DFT results

## NaB$_3$N (P$\bar{3}$m1)
HSE results
computed energy gap: 2.34 eV

## HgPt$_{17}$S$_{36}$ (P$\bar{3}$m1)
HSE06+D3 results
computed energy gap: 0.00 eV

## B$_2$O$_3$ (Ia$\bar{3}$)
HSE results
computed energy gap: 7.17 eV
experiment: B2O3 (amorphous): optical gap = 7.2 eV

## Mo$_2$FeAl$_3$ (R$\bar{3}$m)
r²SCAN results
computed energy gap: 0.00 eV

## Si$_{11}$C$_{13}$ (Cm)
HSE results
computed energy gap: 1.46 eV

## Gd4Al2O9 (P21/c)
r²SCAN results
computed energy gap: 4.65 eV

## Ac$_4$Si$_2$PO$_8$Cl (P2$_1$/m)
r2SCAN+rVV10 results
computed energy gap: 2.66 eV

## Ag2CuAsSe4 (I-4)
HSE results
computed energy gap: 0.41 eV

## K$_2$Cu$_2$HfTe$_4$ (P4$_2$/mcm)
DD-r2SCANH with spin-orbit coupling results
computed energy gap: 2.37 eV

## Sc$_2$Th$_3$N$_6$ (C2/m)
r²SCAN results
computed energy gap: 1.43 eV

## Ni31Si12 (P321)
r²SCAN results
computed energy gap: 0.00 eV

## SrLa$_2$WO$_7$ (Cmcm)
HSE results
computed energy gap: 3.00 eV